Calculated properties

compound & space group & method & electron band mass [m_0] \\
\hline
ordered In$_{0.5}$Ga$_{0.5}$S & P$\bar{3}$m1 & DFT-LDA & 0.15 \\
LaYTaNbO8 & P2 & GGA-PBEsol & 2.12 \\